formula; case; method; remark; result
Si(100)-(2×1):H with one H on each dimer atom; "etch step (*Ge)(*Si)(*SiH)SiH + HCl(g) → (*Si)(*SiH)SiHCl + *GeH (HCl breaking the Si-Ge back bond; Ge in place of one of the site's Si neighbours), 1.18 nm^2 surface supercell"; ωB97M-V//r2SCAN+rVV10; "r2SCAN+rVV10 missed its lab check on barriers; a lower path may exist"; "intrinsic barrier from the adsorbed state 1.52 eV; energy of the transition state relative to the isolated reactants 1.33 eV; backward reaction barrier 1.43 eV; largest cumulative energy rise between any state and a later one on the reaction pathway 1.52 eV"
a-SiO2 with a surface OH coverage of 4.1 per nm²; "reaction C3H9Si* + H2 → C3H10Si + H* at a full inhibitor layer of (diethylamino)trimethylsilane (bound by SiMe3(NEt2) + H* → SiC3H9* + C4H11N; 2.8 per nm²), simulation cell cross-section 1.45 nm²"; optB88-vdW//r2SCAN+rVV10; "r2SCAN+rVV10 missed its lab check on layers' densities and losses; one patch of a glass that a learned potential made; the slab has a lower form"; "transition-state energy relative to the adsorbed state 2.49 eV; apparent barrier (transition state vs. separated reactants) 2.44 eV; final-state energy with products adsorbed, relative to reactants at infinite separation 0.81 eV; ΔE, separated reactants → separated products 1.39 eV; gaseous product desorption energy 0.58 eV"